Computed values

Within HSE06, a two-dimensional (2D) nanosheet of PtS₂ is found to have a calculated band-gap energy of 2.7 eV.

Ti₅C₂N₃ (C2/m) (+0.5% biaxial strain in the (001) plane) was studied in GFN1-xTB (tight binding), where its strain energy equals 0.731 meV per atom and its average in-plane normal stress (+ tensile, − compressive) equals 2.191 GPa.

Cs₂PbF₆ (Fm-3m) was studied in PET-MAD-S 1.6 (machine-learned potential), where its softest optical mode frequency at q = 0 (negative if unstable) equals 61.22 cm^-1.

ordered WSe₀.₅Te₁.₅ (P3m1) (+2.4% uniaxial strain along [11-20], other dimensions held) was studied in rev-vdW-DF2, where its calculated Eg (direct) equals 0.715 eV.

ordered Cd₀.₅Hg₀.₅Te (P3m1) (at 1 GPa) was studied in HSE06, where its calculated band-gap energy equals 0.4 eV.

Within PBE, Fe4Pd2PtNi (C2/m) (on the lattice of Fe4Co2PtNi) is found to have a mean nearest-neighbour distance of 2.534 Å and a Pd-site bond length averaged over the 12 nearest neighbours of 2.575 Å.

Li₂TaNbO₆ (C2) (-1% uniaxial strain along [010]) was studied in PBEsol, where its distance from niobium to the furthest atom in its first coordination sphere equals 2.023 Å and its mean strain normal to the load axis equals 0.101 %.

Within PET-OMat-S (machine-learned potential), ordered W₀.₅Mo₀.₅C (Pmm2) (+3.38% shear strain between [100] and [010]) is found to have a strain energy of 8.875 meV per atom and a τ_shear of 7.851 GPa.

Within r2SCAN, Sc₂InAlN₄ (R3m) (R3m order with 30% unlike pairs) is found to have an average electron effective mass of 0.61 m0.

Within r2SCAN, a sheet of SnGeBi4Se8 (+2.4% biaxial strain in its plane) (remark: doubtful: the k-mesh, or the interpolation on it, may be too coarse) is found to have a vacuum work function of 5.8 eV.

Sc₂InAlO₆ (R3) (R3 order with 54% unlike pairs) was studied in SevenNet-l3i5 (machine-learned potential), where its volume equals 11 Å³/atom.

Within LDA, ZnGeO₂ (P4mm) is found to have a softest optical mode frequency at q = 0 (negative if unstable) of 97.81 cm^-1.

MgCdZn₂O₄ (P3m1) (P3m1 order with 20% unlike pairs) was studied in PBEsol, where its volume equals 13 Å³/atom.

Within PBEsol, SnPbZr₂O₆ (P4/mmm) (remark: doubtful: it includes the strain energy of another functional's geometry) is found to have a ΔEf of -2.4 eV atom⁻¹.

Cu₂Al₂SbPCl₂ (C2) was studied in PBE, where its d_min(Cu–first shell) equals 2.190 Å and its distance from copper to the furthest atom in its first coordination sphere equals 2.190 Å.

GeTa₄C₄Sn (P3m1) (+3.38% shear strain between [11-20] and [1-100]) was studied in MS2, where its DOS within ~0.2 eV of EF equals 0.300 states/eV per atom.